r2SCAN meta-GGA predicts that TiTaN in No. 156 (remark: with spin-orbit coupling) has a formation energy with respect to competing phases of 41 meV/atom.
r2SCAN meta-GGA predicts that ScPd<sub>2</sub>In<sub>2</sub> in No. 164 has a formation energy with respect to competing phases of 6 meV/atom and a DOS at the Fermi level of 0.32 per eV per atom.
r2SCAN meta-GGA gives TiTa<sub>3</sub>B<sub>8</sub> in No. 191 (remark: with spin-orbit coupling) a formation energy with respect to competing phases of 42 meV/atom.
r2SCAN meta-GGA gives Th<sub>3</sub>OsPt<sub>2</sub> in No. 62 (remark: with spin-orbit coupling) a formation energy with respect to competing phases of 36 meV/atom.
r2SCAN meta-GGA gives Ti<sub>8</sub>C<sub>3</sub>N<sub>4</sub> in No. 12 a formation energy with respect to competing phases of 14 meV/atom, a cohesive energy E<sub>c</sub> of 6.81 eV/atom and a DOS at the Fermi level of 0.27 per eV per atom.
r2SCAN meta-GGA gives rock salt SnSb (remark: with spin-orbit coupling) a formation energy with respect to competing phases of 41 meV/atom.
r2SCAN+rVV10 gives CaMo<sub>6</sub>Te<sub>8</sub> in No. 148 (remark: with spin-orbit coupling) a formation energy with respect to competing phases of 33 meV/atom.
HSE06 hybrid DFT predicts that BiO<sub>2</sub> in No. 15 (remark: with spin-orbit coupling) has a formation energy with respect to competing phases of 51 meV/atom.
r2SCAN meta-GGA predicts that Fe<sub>3</sub>Ni<sub>12</sub>Rh in No. 123 has a formation energy with respect to competing phases of 7 meV/atom, a cohesive energy E<sub>c</sub> of 4.78 eV/atom and a DOS at the Fermi level of 0.70 per eV per atom.
r2SCAN meta-GGA predicts that Sc2Os5B4 in Pbam (remark: with spin-orbit coupling) has a formation energy with respect to competing phases of 35 meV/atom.
r2SCAN meta-GGA gives Ti<sub>2</sub>O(PO<sub>4</sub>)<sub>2</sub> in No. 12 a formation energy with respect to competing phases of -3 meV/atom.
HSE06 hybrid DFT predicts that CaBi<sub>4</sub>O<sub>9</sub> in No. 36 (remark: with spin-orbit coupling) has a formation energy with respect to competing phases of 39 meV/atom.